parallel bilayer of GaSe-type InS midway between AbbA BccB and AbbA CaaC stacking, sites lettered from the bottom, anions in capitals by HSE06-D3(BJ) on r2SCAN+rVV10 geometries (remark: not checked against measurements; sensitive to the layer spacing, which this method didn't relax) => ΔE_stack w.r.t. AbbA BccB 28.29 meV per unit cell
a bilayer of GaSe-type Ga2SSe (S-Ga-Ga-Se from the bottom) on GaSe-type Ga2SSe (Se-Ga-Ga-S from the bottom) with its upper layer shifted 1/6 of the cell's long diagonal from AbbA AbbA stacking, sites lettered from the bottom, anions in capitals, AbbA BccB is at 1/3 by r2SCAN+rVV10 (remark: not checked against measurements) => ΔE_stack w.r.t. AbbA BccB 44.51 meV per unit cell, spacing of the atomic planes bounding the van der Waals gap 3.549 Å, Δφ (electrostatic potential in vacuum, above minus below) -0.2 mV